* Sr8AsN4 (F-43m): r²SCAN+rVV10 ⟨q_Bader⟩(Sr) 1.32 e, ⟨q_Bader⟩(As) -2.06 e, ⟨q_Bader⟩(N) -2.02 e
* rhombohedral At₂PbY₂ (R3̄m): r²SCAN+rVV10 ⟨q_Bader⟩(Y) 1.73 e, ⟨q_Bader⟩(Pb) -2.05 e, ⟨q_Bader⟩(At) -0.71 e
* cubic BaBiO₃ (Fm3̄m): r2SCAN meta-GGA ⟨q_Bader⟩(Ba) 1.62 e, ⟨q_Bader⟩(Bi) 2.28 e, ⟨q_Bader⟩(O) -1.30 e
* orthorhombic H₄LiNa₃ (Cmmm): r2SCAN meta-GGA ⟨q_Bader⟩(Na) 0.82 e, ⟨q_Bader⟩(Li) 0.90 e, ⟨q_Bader⟩(H) -0.84 e
* FeRu3 (Pmmn): r2SCAN meta-GGA ⟨q_Bader⟩(Fe) 0.47 e, ⟨q_Bader⟩(Ru) -0.16 e
* orthorhombic Pt₂ScSn (Cmcm): r2SCAN meta-GGA ⟨q_Bader⟩(Sc) 1.71 e, ⟨q_Bader⟩(Pt) -1.19 e, ⟨q_Bader⟩(Sn) 0.66 e
* CrRu6Al5 (Cmmm): r2SCAN meta-GGA ⟨q_Bader⟩(Cr) 0.90 e, ⟨q_Bader⟩(Ru) -1.88 e, ⟨q_Bader⟩(Al) 2.07 e
* triclinic C₁₃H₁₃F₃N₂O₂ (P1̄): r²SCAN+rVV10 ⟨q_Bader⟩(C) 0.36 e, ⟨q_Bader⟩(H) 0.11 e, ⟨q_Bader⟩(O) -1.20 e, ⟨q_Bader⟩(N) -0.84 e, ⟨q_Bader⟩(F) -0.68 e
* orthorhombic Ga₁₁Y₃ (Immm): r2SCAN meta-GGA ⟨q_Bader⟩(Y) 1.59 e, ⟨q_Bader⟩(Ga) -0.43 e
* hexagonal In₂PdZr₆ (P6̄2m): r2SCAN meta-GGA ⟨q_Bader⟩(Zr) 0.90 e, ⟨q_Bader⟩(Pd) -2.24 e, ⟨q_Bader⟩(In) -1.58 e
* Mn2Pd8Si (Immm): r2SCAN meta-GGA ⟨q_Bader⟩(Mn) 0.94 e, ⟨q_Bader⟩(Pd) -0.39 e, ⟨q_Bader⟩(Si) 1.24 e
* orthorhombic Co₂Sc₂Sn (Immm): r2SCAN meta-GGA ⟨q_Bader⟩(Sc) 1.50 e, ⟨q_Bader⟩(Co) -1.09 e, ⟨q_Bader⟩(Sn) -0.83 e